First-principles data

| crystal | symmetry | case | method | remark | result |
|---|---|---|---|---|---|
| CaLaPdAu | F-43m | (110) surface, 5.1 Å film | SevenNet-0 (machine-learned potential) | - | surface energy 0.40 J/m2 |
| ReB2-type RuB₂(112̄0) | P6₃/mmc | 8.7 Å thick film | DFT-r2SCAN | - | density of states within about 0.2 eV of the Fermi level 0.287 states/eV per atom |
| cerium cobalt phosphide (CeCo₂P₂) | I4/mmm | - | DFT-r2SCAN | - | density of states within about 0.4 eV of the Fermi level 0.777 states/eV per atom; spin polarisation near the Fermi level -37.60 %; largest spin moment on one atom 0.961 μB |
| barium palladium germanide (BaPdGe₂) | R3̄m | (112̄0) face, 4.3 Å thick film | r²SCAN+SOC | doubtful | work function 3.00 eV |